- the gas-phase ion-pair formation e⁻ + LaH(vinyl)2 → LaH(vinyl)⁺ + C2H3⁻ + e⁻: r2SCAN-D4//ωB97X-D3(BJ) (remark: not checked against measurements) thermodynamic threshold energy at 0 K 7.90 eV
- amorphous InGaZnO_x (In/Ga/Zn molar ratio 10/1/1), O atom (bonded to 4 In; 2.65 Å from the defect) at interstitial H (charge -1; as a hydroxyl; nearest metals Ga at 2.4 Å, In at 2.4 Å, Zn at 2.6 Å, In at 2.8 Å and In at 3.1 Å): LAK on r2SCAN geometries (remark: such values missed their lab check; a learned potential made the glass; metals trap two of the electrons, and in HSE06 such forms are almost never as stable as charge +1; includes a lasting rearrangement of the glass) oxygen-17 quadrupolar coupling C_Q -2.99 MHz
- SiCl4 adsorbed on fluorinated MgO(111), with 13.1 bridging F per nm², coverage 1.09 per nm², intact: RPBE-D3//r2SCAN+rVV10 (remark: not checked against measurements) adsorption energy E_ads (negative = exothermic) -0.39 eV
- isolated Cr atom on defective free-standing ML 1T-TiS2 (one V_S, upper S sublayer): r2SCAN+rVV10 (remark: this method missed its lab check; a site away from the opening is lower) E_bind at the most favourable binding site, free-atom reference, positive when bound 3.00 eV, adsorption energy at the most stable site relative to bulk Cr, negative if more stable than the bulk 0.75 eV, ΔE at the most stable site, relative to an adatom on the defect-free sheet 0.27 eV
- an isolated pair of neutral K and I atoms, lowest electronic state found, spin-unrestricted: scalar-relativistic r2SCAN net number of unpaired electrons at 0.7 Å 2, net number of unpaired electrons at 0.8 Å 2, net number of unpaired electrons at 0.9 Å 2, net number of unpaired electrons at 1 Å 2, net number of unpaired electrons at 1.1 Å 2, net number of unpaired electrons at 1.2 Å 2
- gaseous Zr(OMe)⁺, triplet, cation of: methoxozirconium: PBE0-D3(BJ)//ωB97X-D3(BJ) (remark: the singlet is spin-contaminated, so the true gap is probably about twice this) Eel(S = 0) − Eel(S = 1) 0.23 eV
- amorphous-phase HfSiO4, one Ne atom, at one cell's bottleneck, in a ring of 3 Hf, 2 Si and 5 O atoms, centred 2.01 Å from the nearest atom of the undisturbed glass, closest contact Ne to O 2.39 Å: PBE0-D3(BJ) on r2SCAN+rVV10 geometries (remark: not checked against measurements; a learned potential made the glass) activation energy for permeation, from the gas phase to the top of the easiest path through the glass 0.96 eV, migration energy Em (deepest site to the peak of the lowest-barrier path across the glass) 1.00 eV
- layered hexagonal Ga0.75Sc0.25N kept flat, O substituting on 6.25% of the anion sites, with vacancies on 2.08% of the cation sites compensating, stress-free, one quasi-random Ga35Sc12N45O3 cell: r2SCAN+rVV10 mean qB(Ga) 1.69 e, mean qB(Sc) 1.91 e, mean qB(N) -1.73 e, mean qB(O) -1.35 e